At the PBEsol (partly with r2SCAN force constants) + T-matrix and Boltzmann transport level, a P-on-In substitution (PIn) in ZnInGaO₄ [No. 160] (ordered model, charge +2, no free-carrier scattering, 1e20 defects/cm³) (remark: the same calculation in r2SCAN missed its lab check on dopants that give free carriers; the defect's scattering is probably a little low; the real, disordered material conducts heat much less well) shows a mean phonon-defect scattering rate (0.5 THz) of 0.044 ns⁻¹, a mean phonon-defect scattering rate (1 THz) of 0.73 ns⁻¹, a mean phonon-defect scattering rate (1.5 THz) of 3.8 ns⁻¹ and a mean phonon-defect scattering rate (2 THz) of 16 ns⁻¹. According to r2SCAN + T-matrix and Boltzmann transport, a La-on-C substitution (LaC) in 4H-SiC (4H polytype, hexagonal (h) C site, charge +2, 1 unpaired electron, La relaxed off the site, no free-carrier scattering, 1e20 defects/cm³) (remark: this method missed its lab check on dopants that give free carriers; the defect's scattering is probably a little low; leaves out scattering by the defect's spin or reorientation) has a mean phonon-defect scattering rate (2 THz) of 4.2 ns⁻¹, a mean phonon-defect scattering rate (3 THz) of 350 ns⁻¹, a mean phonon-defect scattering rate (4 THz) of 320 ns⁻¹, a mean phonon-defect scattering rate (6 THz) of 77 ns⁻¹, a mean phonon-defect scattering rate (8 THz) of 190 ns⁻¹ and a mean phonon-defect scattering rate (12 THz) of 200 ns⁻¹. At the PBEsol (partly with r2SCAN force constants) + T-matrix and Boltzmann transport level, a substitutional K impurity at the Zn site in wurtzite zinc monoxide (1E20 defects/cc, defect charge -1, free-carrier scattering off) (remark: the same calculation in r2SCAN missed its lab check on dopants that give free carriers; the defect's scattering is probably a little low) shows a mean phonon-defect scattering rate (1.5 THz) of 13 ns⁻¹, a mean phonon-defect scattering rate (2 THz) of 74 ns⁻¹, a mean phonon-defect scattering rate (3 THz) of 50 ns⁻¹ and a mean phonon-defect scattering rate (4 THz) of 38 ns⁻¹. At the HSE06 (partly with r2SCAN force constants) + T-matrix and Boltzmann transport level, Pb on Mg's site in MgO [Fm-3m] (charge +2, no free-carrier scattering, 1e20 defects/cm³) (remark: the same calculation in r2SCAN missed its lab check on dopants that give free carriers; the defect's scattering is probably a little low) shows a mean phonon-defect scattering rate (2 THz) of 8.8 ns⁻¹, a mean phonon-defect scattering rate (3 THz) of 150 ns⁻¹, a mean phonon-defect scattering rate (4 THz) of 450 ns⁻¹, a mean phonon-defect scattering rate (6 THz) of 97 ns⁻¹, a mean phonon-defect scattering rate (8 THz) of 96 ns⁻¹ and a mean phonon-defect scattering rate (12 THz) of 210 ns⁻¹.